With hybrid DFT (HSE06), we obtain for rhombohedral As₆Os₇Ru₂ (space group R3) (remark: doubtful: it includes the strain energy of another functional's geometry) a ΔE_mix vs. P3̄m1 Ru₃As₂ and P3̄m1 Os₃As₂ of -0.210 meV atom⁻¹.